transition-state theory on optB88-vdW//r2SCAN+rVV10 (no better than guessing on published processes) predicts that the initial uptake of HfCl4 after the inhibitor hexafluoroacetylacetone (enol) (100 Pa; a layer with a one-molecule gap in each cell wherever it stays) on clean Cu(111) vs. amorphous SiO2 with 4.1 OH/nm² (precursor partial pressure 10 Pa) (remark: r2SCAN+rVV10 missed its lab check on sticking probabilities; first steps on ideal surfaces, not a film's selectivity; one patch of a glass that a learned potential made; the limits are for a further step that takes 1 s or no time; the slab has a lower form; this approach missed its lab check on selectivity; uptake on Cu(111) is rough) has a lower limit of log10 of the uptake rate on Cu(111) over that on SiO2 (150 °C) of -8.9, a lower limit of log10 of the uptake rate on Cu(111) over that on SiO2 (250 °C) of -9.6, a lower limit of log10 of the uptake rate on Cu(111) over that on SiO2 (350 °C) of -10.5, a upper limit of log10 of the uptake rate on Cu(111) over that on SiO2 (150 °C) of 0.0, a upper limit of log10 of the uptake rate on Cu(111) over that on SiO2 (250 °C) of 0.0 and a upper limit of log10 of the uptake rate on Cu(111) over that on SiO2 (350 °C) of 0.0.